{"compound": "zinc-blende CdS", "space_group": "F-43m", "system": "+2.25% biaxial strain in the (110) plane, other dimensions held", "method": "MACE-MPA-0 (machine-learned potential)", "elastic strain energy [meV atom⁻¹]": 9.179, "avg. in-plane stress (+ = tension) [GPa]": 2.368}
{"compound": "B2PSb", "space_group": "P-4m2, tetragonal", "system": "P = 8 GPa", "method": "DFT (PBEsol)", "remark": "without LO-TO splitting", "highest Γ-point phonon frequency [cm^-1]": 741}